1. Mo native oxide (a-MoO$_3$ model, OH density 4.1 nm⁻²) versus a-SiO$_2$ (OH density 4.1 nm⁻²), initial uptake of methoxo(methyl)bis(methylcyclopentadienyl)hafnium with no inhibitor, precursor partial pressure 10 Pa: transition-state theory on rev-vdW-DF2//r²SCAN+rVV10 (no better than guessing on published processes) (remark: this method missed its lab check on sticking probabilities; first steps on ideal surfaces, not a film's selectivity; one patch of a glass that a learned potential made; the reference surface relaxed to a lower form; the slab has a lower form; this approach missed its lab check on selectivity; uptake on oxidised Mo is rough) log10 of the uptake rate on oxidised Mo over that on SiO$_2$ at 150 °C 0.0, log10 of the uptake rate on oxidised Mo over that on SiO$_2$ at 250 °C -0.1, log10 of the uptake rate on oxidised Mo over that on SiO$_2$ at 350 °C -0.2